Computed values

Zn2CrAl3O8 (space group R-3m), neutral Cr-on-Zn antisite, 28-atom cell, from the pure elements | HSE06 (remark: doubtful: it includes the strain energy of another functional's geometry) | defect formation energy: 0.8 eV
Ta2NbSi2 (space group P4/mbm) | PET-OMAD-S (machine-learned potential) (remark: without LO-TO splitting) | highest phonon wavenumber at q = 0 (without LO–TO splitting): 465 cm⁻¹